At the r2SCAN level, V$_{6}$SnSb (Pm$\bar{3}$) shows a shear modulus μ of 67 GPa and a Young's modulus of 178 GPa.
According to r2SCAN+rVV10, Zr$_{2}$SnSe$_{6}$ (P$\bar{3}$1m) has a shear modulus μ of 19 GPa and a Young's modulus of 47 GPa.
At the r2SCAN level, Mn$_{3}$Ni$_{2}$Be$_{20}$Al$_{5}$ (Cmc2$_{1}$) shows a shear modulus μ of 147.9 GPa and a Young's modulus of 323 GPa.
At the r2SCAN+U level, PdTiO$_{3}$ (R$\bar{3}$) shows a shear modulus μ of 67 GPa and a Young's modulus of 180 GPa.
According to r2SCAN, LaYTa$_{2}$O$_{8}$ (C2) has a shear modulus μ of 67 GPa and a Young's modulus of 175 GPa.
According to r2SCAN, Ti2Co3IrIn2 (P4/nmm) has a shear modulus μ of 89 GPa and a Young's modulus of 227 GPa.
At the r2SCAN level, Sc$_{2}$Ti$_{2}$O$_{7}$ (C2/m) shows a shear modulus μ of 52 GPa and a Young's modulus of 139 GPa.
At the r2SCAN+U level, Mg$_{2}$FeReO$_{6}$ (R3) shows a shear modulus μ of 73 GPa and a Young's modulus of 194 GPa.
At the r2SCAN level, Ca$_{2}$TiVN$_{4}$ (R$\bar{3}$m) shows a shear modulus μ of 137 GPa and a Young's modulus of 334 GPa.
At the PBEsol level, FeCo3Ni3B3 (P63mc) shows a shear modulus μ of 95 GPa and a Young's modulus of 254 GPa.
At the r2SCAN level, Na$_{4}$CdOF$_{4}$ (P4/mmm) shows a shear modulus μ of 40 GPa and a Young's modulus of 100 GPa.
According to r2SCAN+U, Fe$_{4}$Mo$_{3}$O$_{15}$ (P3) has a shear modulus μ of 17 GPa and a Young's modulus of 45 GPa.